First-principles data

compound; functional; remark; result
amorphous Hf51Sc49 oxide; r²SCAN+rVV10; "a learned potential made the glass; this method failed its lab check; its conductivities tend to be low"; "Allen–Feldman thermal conductivity κAF at T = 100 K 0.424 W/(m K); Allen–Feldman thermal conductivity κAF at T = 150 K 0.615 W/(m K); Allen–Feldman thermal conductivity κAF at T = 200 K 0.758 W/(m K); Allen–Feldman thermal conductivity κAF at T = 250 K 0.859 W/(m K); Allen–Feldman thermal conductivity κAF at T = 400 K 1.02 W/(m K); Allen–Feldman thermal conductivity κAF at T = 500 K 1.06 W/(m K)"
an amorphous solid of 27.4% PbO, 3.9% Bi2O3, 68.7% SiO2 by moles; r²SCAN+rVV10; "a learned potential made the glass; this method failed its lab check; its conductivities tend to be low"; Allen–Feldman thermal conductivity κAF at T = 600 K 0.626 W/(m K)
amorphous Al55Si45 oxynitride with 30% N; r²SCAN+rVV10; "a learned potential made the glass; this method failed its lab check; its conductivities tend to be low"; "Allen–Feldman thermal conductivity κAF at T = 100 K 0.499 W/(m K); Allen–Feldman thermal conductivity κAF at T = 150 K 0.780 W/(m K); Allen–Feldman thermal conductivity κAF at T = 200 K 0.992 W/(m K); Allen–Feldman thermal conductivity κAF at T = 250 K 1.15 W/(m K); Allen–Feldman thermal conductivity κAF at T = 400 K 1.42 W/(m K); Allen–Feldman thermal conductivity κAF at T = 500 K 1.51 W/(m K)"
amorphous CH (ρ = 2.273 g/cm³); r²SCAN+rVV10; "a learned potential made the glass; the glass is under strong stress; this method failed its lab check; its conductivities tend to be low"; Allen–Feldman thermal conductivity κAF at T = 600 K 2.07 W/(m K)
amorphous AlSiYOx (Al:Si:Y = 74:18:8); r²SCAN+rVV10; "a learned potential made the glass; this method failed its lab check; its conductivities tend to be low"; "Allen–Feldman thermal conductivity κAF at T = 100 K 0.498 W/(m K); Allen–Feldman thermal conductivity κAF at T = 150 K 0.766 W/(m K); Allen–Feldman thermal conductivity κAF at T = 200 K 0.969 W/(m K); Allen–Feldman thermal conductivity κAF at T = 250 K 1.12 W/(m K); Allen–Feldman thermal conductivity κAF at T = 400 K 1.37 W/(m K); Allen–Feldman thermal conductivity κAF at T = 500 K 1.45 W/(m K)"
amorphous Ag–Sb–Se (5 at.% Ag, 39 at.% Sb and 56 at.% Se); r²SCAN+rVV10; "a learned potential made the glass; this method failed its lab check; its conductivities tend to be low"; "Allen–Feldman thermal conductivity κAF at T = 100 K 0.157 W/(m K); Allen–Feldman thermal conductivity κAF at T = 150 K 0.168 W/(m K); Allen–Feldman thermal conductivity κAF at T = 200 K 0.173 W/(m K); Allen–Feldman thermal conductivity κAF at T = 250 K 0.175 W/(m K); Allen–Feldman thermal conductivity κAF at T = 400 K 0.178 W/(m K); Allen–Feldman thermal conductivity κAF at T = 500 K 0.178 W/(m K)"
amorphous Si-Ca-O-N (cation ratio Si:Ca = 94:6, N/(N+O) = 0.27); r²SCAN+rVV10; "a learned potential made the glass; the cells have voids; this method failed its lab check; its conductivities tend to be low"; Allen–Feldman thermal conductivity κAF at T = 600 K 1.11 W/(m K)
amorphous TaGaTiSiOx (Ta:Ga:Ti:Si = 38:26:22:14); r²SCAN+rVV10; "a learned potential made the glass; this method failed its lab check; its conductivities tend to be low"; "Allen–Feldman thermal conductivity κAF at T = 100 K 0.366 W/(m K); Allen–Feldman thermal conductivity κAF at T = 150 K 0.495 W/(m K); Allen–Feldman thermal conductivity κAF at T = 200 K 0.586 W/(m K); Allen–Feldman thermal conductivity κAF at T = 250 K 0.654 W/(m K); Allen–Feldman thermal conductivity κAF at T = 400 K 0.773 W/(m K); Allen–Feldman thermal conductivity κAF at T = 500 K 0.813 W/(m K)"
amorphous TiGaOx (Ti:Ga = 52:48); r²SCAN+rVV10; "a learned potential made the glass; this method failed its lab check; its conductivities tend to be low"; Allen–Feldman thermal conductivity κAF at T = 600 K 1.21 W/(m K)
amorphous TiAlHfOx (Ti:Al:Hf = 48:40:12); r²SCAN+rVV10; "a learned potential made the glass; this method failed its lab check; its conductivities tend to be low"; Allen–Feldman thermal conductivity κAF at T = 600 K 1.41 W/(m K)
amorphous Ge–As–Te–Se (14 at.% Ge, 17 at.% As, 12 at.% Te and 57 at.% Se); r²SCAN+rVV10; "a learned potential made the glass; this method failed its lab check; its conductivities tend to be low"; Allen–Feldman thermal conductivity κAF at T = 600 K 0.142 W/(m K)
amorphous AlHfYOx (Al:Hf:Y = 42:36:22); r²SCAN+rVV10; "a learned potential made the glass; this method failed its lab check; its conductivities tend to be low"; "Allen–Feldman thermal conductivity κAF at T = 100 K 0.397 W/(m K); Allen–Feldman thermal conductivity κAF at T = 150 K 0.570 W/(m K); Allen–Feldman thermal conductivity κAF at T = 200 K 0.703 W/(m K); Allen–Feldman thermal conductivity κAF at T = 250 K 0.803 W/(m K); Allen–Feldman thermal conductivity κAF at T = 400 K 0.969 W/(m K); Allen–Feldman thermal conductivity κAF at T = 500 K 1.02 W/(m K)"